First-principles data

Crystal	System	Theory	Remark	Shortest edge of the pseudocubic cell [Å]	Middle edge of the pseudocubic cell [Å]	Longest edge of the pseudocubic cell [Å]
dual cation-doped m-Hf0.5Zr0.5O2 (P21/c) with Y on 3.12% and Sc on 3.12% of cation sites and charge-compensating vacancies on 1.56% of O sites	stress-free, Hf15Zr15YScO63 SQS supercell, one configuration	r2SCAN+rVV10	not checked against measurements	5.125	5.212	5.276
Mg-doped monoclinic HfO2 (P21/c) with Mg on 3.12% of cation sites and charge-compensating vacancies on 1.56% of O sites	in-plane lattice fixed to the polar phase's (111) plane at +2% biaxial strain, most stable orientation of this phase, one Hf31MgO63 special quasirandom structure	r2SCAN+rVV10	not checked against measurements	4.939	5.093	5.296
monoclinic ZrO2 (P21/c) alloyed with Si at 6.25% of the metal sites	in-plane lattice fixed to the polar phase's (001) plane at 0% biaxial strain, most stable orientation of this phase, one Zr30Si2O64 special quasirandom structure	r2SCAN meta-GGA	not checked against measurements	5.060	5.328	5.387
Sc:Hf0.5Zr0.5O2, monoclinic P21/c, with Sc on 6.25% of cation sites, compensating V_O on 1.56% and uncompensated V_O on 1.56% of O sites	stress-free, Hf15Zr15Sc2O62 SQS supercell, one configuration	DFT-LDA	not checked against measurements	5.071	5.148	5.226
monoclinic (P21/c) ZrO2 with La on 6.25% of the cation sites and compensating vacancies on 1.56% of the O sites, with the dopants filling adjacent cation planes in turn, normal to the polar phase's c axis	stress-free, Zr30La2O63 cell	r2SCAN meta-GGA	not checked against measurements	5.198	5.255	5.359
Ge-doped antipolar orthorhombic Pbca ZrO2 with 6.25% of the cation sites occupied by Ge	in-plane lattice fixed to the polar phase's (001) plane at +2% biaxial strain, most stable orientation of this phase, one Zr30Ge2O64 special quasirandom structure	r2SCAN meta-GGA	not checked against measurements	4.946	5.154	5.425
gadolinium-doped Hf0.5Zr0.5O2 in the polar Pca2_1 phase, Gd on 6.25% of cation sites with compensating V_O on 1.56% of O sites	in-plane lattice fixed to the polar phase's (001) plane at -3% biaxial strain, most stable orientation of this phase, one Hf15Zr15Gd2O63 special quasirandom structure	DFT (PBEsol)	not checked against measurements	4.901	5.101	5.321
m-ZrO2 (P21/c) with Ce on 12.5% of cation sites, dopants filling adjacent cation planes in turn normal to the polar-phase b axis	Zr28Ce4O64 periodic cell, no epitaxial constraint, relaxed lattice	DFT (PBEsol)	-	5.187	5.250	5.329